DD-RSH-CAM predicts that the point defect Mg_Sc in Sc₂TeS₂ (Immm, orthorhombic) (remark: further charges may be stable) has a (-/0) charge transition level above the VBM of 0.08 eV and a (-/0) charge transition level below the CBM of 1.69 eV.

r2SCAN gives the CuGaSnS₄(110) surface (I4̄, tetragonal) (terminated by half a plane of GaS₂, with CuSnS₂ beneath) an isotropic surface stress f (tensile positive) of 0.5 N/m.